## interstitial O near the interface of amorphous SiO2 on monolayer MoS2, 0.1 Å into the monolayer MoS2 from interface 1, bonded to 1 S at charge 0, bonded to 1 S at charge -2
HSE06+D3(BJ) results
remark: one site in one model; one charge is only metastable; a charge may be bound only by the small cell; this method missed its lab check
frozen-geometry -1 → 0 transition level above the valence-band top of monolayer MoS2: 1.79 eV
ionic relaxation energy in charge state 0 after a vertical transition from charge state -1: 0.43 eV
ΔQ (0/-1): 4.3 amu^½ Å